Hf2Zr2CN3 in R-3m, neutral Hf vacancy, 32-atom cell, from the pure elements | r²SCAN (remark: doubtful) | formation energy E_f 2.34 eV
LaRh2P2 in P4/nmm, tetragonal, neutral La vacancy (V_La), 40-atom supercell, referenced to the pure elements | HSE (remark: doubtful: it includes the strain energy of another functional's geometry) | formation energy E_f 5.69 eV